With r2SCAN with half a core hole, we obtain for an O atom (neighbours Zn at 2.03 Å (which has 4 O), In at 2.16 Å (5 O), In at 2.17 Å (6 O), In at 2.31 Å (5 O)) in a-InGaZnO4 obtained at a quenching rate of 3 K ps⁻¹ (pristine, quenched model 7, 1 eV broadening, energies calibrated against the measured ZnO peak) (remark: not checked against measurements; a learned potential made the glass) an absorption cross-section at the only O K-edge peak of 1.13 Mb. Calculations on an O atom (neighbours Zn at 1.92 Å (which has 4 O), In at 2.03 Å (5 O), In at 2.08 Å (6 O)) in amorphous oxide of In and Zn in the atomic ratio 1:2 (pristine, quenched model 2, 1 eV broadening, energies calibrated against the measured ZnO peak) with r2SCAN with a full core hole (remark: not checked against measurements; a learned potential made the glass) yield a X-ray absorption cross-section σ at O K-edge peak 1 of 2 of 0.82 Mb and a σ_peak (O K-edge, 2nd of 2 peaks) of 0.77 Mb.